r2SCAN+rVV10 predicts that a free-standing (100) film of 4 cation layers cut from polar orthorhombic (Pca21) Hf0.5Zr0.5O2 (polar axis c, Hf and Zr in alternate planes, in-plane lattice relaxed, with areas as cut, bare, faces named by its polarization as cut) (remark: this method missed its lab check; the film left that phase as it relaxed, and what it became depends on the search) has a change from the bulk in the spacing between cation layers 1 and 2 (counted from the polarization's positive face) of -7.7 %, a change from the bulk in the spacing between cation layers 2 and 3 (counted from the polarization's positive face) of 9.6 % and a change from the bulk in the spacing between cation layers 3 and 4 (counted from the polarization's positive face) of -7.6 %.